Computed values

Within LAK on r2SCAN geometries, an O atom (bonded to 1 In, 2 Ga and 1 Zn at 1.84 to 2.41 Å) in low-density a-InGaZnO4 (ρ = 5.53 g/cm³) (quenched structure 1, no defects) (remark: such values missed their lab check; a learned potential made the glass) is found to have a quadrupole coupling C_Q of ¹⁷O of -3.22 MHz.